At the derived from AMSET without the carriers' screening of phonons (r2SCAN's bands fitted to HSE06's, with spin-orbit coupling), and from the phonons' Boltzmann equation (r2SCAN) level, SrTa8O14 in Pbam shows a figure of merit zT at 600 K and optimal hole doping, with κ_l scaled from its 300 K value of 0.0267. According to derived from AMSET without the carriers' screening of phonons (r2SCAN's bands fitted to HSE06's, with spin-orbit coupling), and from the phonons' Boltzmann equation (r2SCAN+rVV10), Sr4TiN4 in P-1 has a figure of merit zT at 600 K and optimal hole doping, with κ_l scaled from its 300 K value of 0.089. According to derived from AMSET without the carriers' screening of phonons (r2SCAN's bands fitted to HSE06's, with spin-orbit coupling), and from the phonons' Boltzmann equation (r2SCAN), Cu2Al2Te3S in C2 has a figure of merit zT at 600 K and optimal hole doping, with κ_l scaled from its 300 K value of 0.242. According to derived from AMSET without the carriers' screening of phonons (r2SCAN's bands fitted to HSE06's, with spin-orbit coupling), and from the phonons' Boltzmann equation (r2SCAN+rVV10), cadmoselite (cadmium selenide) has a figure of merit zT at 600 K and optimal hole doping, with κ_l scaled from its 300 K value of 0.219. At the derived from AMSET without the carriers' screening of phonons (r2SCAN's bands fitted to HSE06's, with spin-orbit coupling), and from the phonons' Boltzmann equation (r2SCAN+rVV10) level, Tl2MgSnTe4 in I-42m shows a figure of merit zT at 600 K and optimal hole doping, with κ_l scaled from its 300 K value of 0.721. According to derived from AMSET without the carriers' screening of phonons (r2SCAN's bands fitted to HSE06's, with spin-orbit coupling), and from the phonons' Boltzmann equation (r2SCAN), Au4SnO4 in P42/n has a figure of merit zT at 600 K and optimal hole doping, with κ_l scaled from its 300 K value of 0.64. According to derived from AMSET without the carriers' screening of phonons (r2SCAN's bands fitted to HSE06's, with spin-orbit coupling), and from the phonons' Boltzmann equation (r2SCAN+rVV10), pyrite-type CdSe2 in Pa-3 has a figure of merit zT at 600 K and optimal hole doping, with κ_l scaled from its 300 K value of 0.816. At the derived from AMSET without the carriers' screening of phonons (r2SCAN's bands fitted to HSE06's, with spin-orbit coupling), and from the phonons' Boltzmann equation (r2SCAN+rVV10) level, AgZn2GaS4 in I-4 (temperature: 300) shows a figure of merit zT at 600 K and optimal hole doping, with κ_l scaled from its 300 K value of 0.293. At the derived from AMSET without the carriers' screening of phonons (r2SCAN's bands fitted to HSE06's, with spin-orbit coupling), and from the phonons' Boltzmann equation (r2SCAN) level, wurtzite-kesterite Ag2ZnSiS4 shows a figure of merit zT at 600 K and optimal hole doping, with κ_l scaled from its 300 K value of 0.477. At the derived from AMSET without the carriers' screening of phonons (r2SCAN's bands fitted to HSE06's, with spin-orbit coupling), and from the phonons' Boltzmann equation (r2SCAN) level, chalcopyrite magnesium silicon phosphide shows a figure of merit zT at 600 K and optimal hole doping, with κ_l scaled from its 300 K value of 0.084. According to derived from AMSET without the carriers' screening of phonons (r2SCAN's bands fitted to HSE06's, with spin-orbit coupling), and from the phonons' Boltzmann equation (r2SCAN), sodium zinc orthosilicate (Na2ZnSiO4) in Pc has a figure of merit zT at 600 K and optimal hole doping, with κ_l scaled from its 300 K value of 0.0276. At the derived from AMSET without the carriers' screening of phonons (r2SCAN's bands fitted to HSE06's, with spin-orbit coupling), and from the phonons' Boltzmann equation (r2SCAN+rVV10) level, MgBe2Te3 in Cc shows a figure of merit zT at 600 K and optimal hole doping, with κ_l scaled from its 300 K value of 0.102. According to derived from AMSET without the carriers' screening of phonons (r2SCAN's bands fitted to HSE06's, with spin-orbit coupling), and from the phonons' Boltzmann equation (r2SCAN), HgCd3S4 in Pmn2_1 has a figure of merit zT at 600 K and optimal hole doping, with κ_l scaled from its 300 K value of 0.458. At the derived from AMSET without the carriers' screening of phonons (r2SCAN's bands fitted to HSE06's, with spin-orbit coupling), and from the phonons' Boltzmann equation (r2SCAN+rVV10) level, RbNaTe in P4/nmm shows a figure of merit zT at 600 K and optimal hole doping, with κ_l scaled from its 300 K value of 0.083. According to derived from AMSET without the carriers' screening of phonons (r2SCAN's bands fitted to HSE06's, with spin-orbit coupling), and from the phonons' Boltzmann equation (r2SCAN), Cu2SiSe3 in Cc has a figure of merit zT at 600 K and optimal hole doping, with κ_l scaled from its 300 K value of 0.6. According to derived from AMSET without the carriers' screening of phonons (r2SCAN's bands fitted to HSE06's, with spin-orbit coupling), and from the phonons' Boltzmann equation (r2SCAN+rVV10), tetraindium triselenide (In4Se3) in Pnnm has a figure of merit zT at 600 K and optimal hole doping, with κ_l scaled from its 300 K value of 0.43.